Computed values

[PBEsol] MgSiO3, (100) film, about 12 Å thick (on the ordered crystal's own axes): ionization energy = 7.74 eV
[LDA] Sc2InAlN4 (11-20) [R-3m], 6.3 Å film: ionization energy = 4.27 eV
[PBEsol] Ag2HgSiTe4 (100) [I-42m], 12.6 Å film: ionization energy = 5.40 eV
[PBE+D3(BJ)] Zn2PBr [R3m], nanosheet, 1 layer (remark: doubtful): ionization energy = 4.28 eV
[r2SCAN] polar orthorhombic HfO2 (010) [Pca2_1], 10.0 Å film: ionization energy = 7.39 eV
[HSE06@PBE] cadmoselite (CdSe), (10-10) slab, 18.7 Å film: ionization energy = 6.20 eV [measured: CdSe (wurtzite, P63mc): ionisation energy = 6.5 eV]
[PBEsol] Cd2SeTe (11-20) [P3m1], 8.9 Å film: ionization energy = 5.59 eV
[PW91] CdZnSe2 (11-20) [P3m1], 4.1 Å film: ionization energy = 5.99 eV
[PBEsol] Hf3S5Te, sheet (remark: doubtful): ionization energy = 5.21 eV
[r2SCAN] Ta2O5 (010) [Cmmm], 19.7 Å film: ionization energy = 5.87 eV
[LDA] Cd2ZnSTe2 (010) [Imm2], 8.6 Å film: ionization energy = 5.26 eV
[HSE06@PBE] CdHgZn2S4 [P3m1], (11-20) surface, 8.0 Å film: ionization energy = 6.67 eV
[HSE06] ScAgS2 (11-20) [R3m], 7.4 Å film: ionization energy = 6.27 eV
[r2SCAN] In2CO (11-20) [R3m], 5.5 Å film: ionization energy = 4.81 eV
[LDA] CaMoO4 (001) [I4_1/a], 5.5 Å film: ionization energy = 7.61 eV
[PBE+D3(BJ)] InGaSe2 [Pm], nanosheet, 1 layer: ionization energy = 5.92 eV
[PBE] HfZrO4 (100) [Pmmn], 5.4 Å film: ionization energy = 4.87 eV
[MS2] PbO, Al substituting for Pb in a sheet, 25% Al (remark: doubtful): ionization energy = 2.90 eV
[r2SCAN] rhombohedral perovskite BiAlO3 (11-20), 8.1 Å film: ionization energy = 5.47 eV
[PBE+D3(BJ)] InSb2Se4Br [C2/m], nanosheet, 2 layers: ionization energy = 5.53 eV
[PBE] Cd3S2Se (11-20) [P3m1], 4.3 Å film: ionization energy = 5.93 eV
[optB88-vdW] GeBi2Se2Te2 [R-3m], (10-11) surface, 3.6 Å film: ionization energy = 4.67 eV
[HSEsol] GePtS2Se2 [P2/m], sheet, 2 layers: ionization energy = 6.32 eV
[rev-vdW-DF2] Mo2SeTe3 [P2_1/m], nanosheet, 2 layers: ionization energy = 4.79 eV
[PBEsol+D3(BJ)] InSe [Pnnm], (001) surface, 8.3 Å film: ionization energy = 5.38 eV
[r2SCAN] Mg2Sb2SeS5, nanosheet (remark: doubtful): ionization energy = 6.46 eV
[HSE06@PBE] Y2HfGeO7 (010) [Cm], 13.9 Å film: ionization energy = 6.94 eV
[r2SCAN] Zr3HfSe8, nanosheet (remark: doubtful): ionization energy = 6.22 eV
[LDA] MoO3-II [P21/m], sheet, 2 layers: ionization energy = 8.73 eV [measured: MoO3 (Pnma): ionisation energy = 9.5 eV]
[PBEsol+D3(BJ)] MgZn2S2Se [P3m1], (11-20) surface, 3.9 Å film: ionization energy = 6.19 eV
[HSE06] rutile GeO2 (100), 11.2 Å film: ionization energy = 9.74 eV
[LDA] Pb7S6Se [C2/m], (100) surface, 8.6 Å film: ionization energy = 4.92 eV